Formula, Space group, Functional, Result
SnSb4As3, R3m, DFT-r2SCAN, density 6.21 g/cm³; cohesive energy 2.75 eV/atom; states at Fermi level 0.242 per eV per atom
Zn3TeSe2, Imm2, DFT-HSE06, calculated band gap 2.1 eV